Computed values

Formula, Symmetry, Theory, Slope of the HSE06 band gap with the logarithm of the volume [eV], HSE06 gap's slope with pressure [meV per GPa]
Rb6SnI10, "P-31c, trigonal", "HSE06, on r²SCAN+rVV10's cells", 2.47, -174.9